Computed values

Task: estimate the r2SCAN+rVV10 result for amorphous 75HfO2–25La2O3 (mol%) (remark: a learned potential made the glass).
Answer: mass density ρm 7.990 g/cm^3, tensile modulus 113 GPa, average number of nearest neighbors per cation 6.55, average bond length 2.269 Å and formation energy per atom (E_form) -3.76 eV atom⁻¹

Q: What does DFT-r2SCAN give for amorphous Ni52B40P8 (remark: a learned potential made the glass)?
A: The mass density ρm is 6.817 g/cm^3, the mean coordination is 10.3, the average bond length is 2.256 Å and the formation energy per atom (E_form) is -0.133 eV atom⁻¹.

Q: What does r2SCAN+rVV10 give for amorphous Ge27Sb23In20Se30 (remark: a learned potential made the glass)?
A: The mass density ρm is 5.603 g/cm^3, the tensile modulus is 37.6 GPa, the mean coordination is 3.48, the average bond length is 2.697 Å and the formation energy per atom (E_form) is -0.140 eV atom⁻¹.

Task: estimate the DFT-r2SCAN result for amorphous Fe62B26Hf12 (remark: a learned potential made the glass).
Answer: mass density ρm 8.683 g/cm^3, mean coordination 11.7, average bond length 2.503 Å and formation energy per atom (E_form) -0.0578 eV atom⁻¹

Q: What does r2SCAN with HSE06's shift give for amorphous Si49H30N21 (mass density 2.051 g cm⁻³) (remark: a learned potential made the glass; this method failed a lab check: refractive index)?
A: The index of refraction at 633 nm is 2.689.

Q: What does r2SCAN+rVV10 give for amorphous 42.6In2O3–33.8GeO2–19.1MgO–4.4Al2O3 (mol%) (remark: a learned potential made the glass)?
A: The mass density ρm is 5.727 g/cm^3, the tensile modulus is 99.3 GPa, the average number of nearest neighbors per cation is 5.20, the average bond length is 2.049 Å and the formation energy per atom (E_form) is -1.98 eV atom⁻¹.

Task: estimate the r2SCAN+rVV10 result for amorphous 57.7La2O3–37.4HfO2–4.9Al2O3 (mol%) (remark: a learned potential made the glass).
Answer: mass density ρm 6.745 g/cm^3, tensile modulus 89.9 GPa, average number of nearest neighbors per cation 6.34, average bond length 2.362 Å and formation energy per atom (E_form) -3.69 eV atom⁻¹

Task: estimate the DFT-r2SCAN result for amorphous 40.8Al2O3–29.6MgO–29.6TiO2 (mol%) (remark: a learned potential made the glass).
Answer: static dielectric constant 12.4

Q: What does r2SCAN+rVV10 give for amorphous La44Hf26Al22Y8 oxide (remark: a learned potential made the glass)?
A: The mass density ρm is 6.429 g/cm^3, the tensile modulus is 104 GPa, the average number of nearest neighbors per cation is 6.03, the average bond length is 2.261 Å and the formation energy per atom (E_form) is -3.65 eV atom⁻¹.

Q: What does DFT-r2SCAN give for amorphous W73B27 (remark: a learned potential made the glass)?
A: The mass density ρm is 16.84 g/cm^3, the mean coordination is 11.9, the average bond length is 2.685 Å and the formation energy per atom (E_form) is 0.132 eV atom⁻¹.

Q: What does DFT-r2SCAN give for amorphous 74ZnO–20HfO2–6SnO2 (mol%) (remark: a learned potential made the glass)?
A: The static dielectric constant is 14.7.

Task: estimate the DFT-r2SCAN result for amorphous W76P24 (remark: a learned potential made the glass).
Answer: mass density ρm 15.89 g/cm^3, mean coordination 11.8, average bond length 2.793 Å and formation energy per atom (E_form) 0.129 eV atom⁻¹